Calculated properties

Crystal  Space group  Method  Result
Sr6Sb2PS  P21/c  r2SCAN+rVV10  S 3p orbital occupancy per atom 5.4; S 3p-band center vs. E_F (occupied states) -4.29 eV
MgZrRh2  P4/mmm  r2SCAN  Zr 4d orbital occupancy per atom 3.0; Zr 4d-band center vs. E_F (occupied states) -3.31 eV; Rh 4d orbital occupancy per atom 8.5; Rh 4d-band center vs. E_F (occupied states) -3.00 eV
RhV3S8  C2  r2SCAN+rVV10  Rh 4d orbital occupancy per atom 7.7; Rh 4d-band center vs. E_F (occupied states) -3.58 eV; V 3d orbital occupancy per atom 3.7; V 3d-band center vs. E_F (occupied states) -2.79 eV; S 3p orbital occupancy per atom 4.4; S 3p-band center vs. E_F (occupied states) -3.31 eV
CsZnAlAs2  Cmme  r2SCAN+rVV10  Cs 5p orbital occupancy per atom 6.0; cesium 5p band centre (filled states only, valence band top at zero) -8.85 eV; Zn 3d orbital occupancy per atom 10; zinc 3d band centre (filled states only, valence band top at zero) -7.10 eV; Al 3p orbital occupancy per atom 1.9; As 4s orbital occupancy per atom 1.7